Simulation summary

We ran r2SCAN meta-GGA on an extra Ni atom in organosilicate glass (SiCOH) with one methyl group to three Si (defect charge 0, energetically preferred site of each cell, arithmetic mean over cells) (remark: this method missed its lab check; the glass is a bond-switching model) and found that its shortest Ni–X distance (X = any atom) is 1.79 Å.